DFT results

Q: What does r²SCAN+U give for Rb2NaFeO4 (C2)?
A: The splitting between the top valence band and the next same-spin band is 0.82 eV.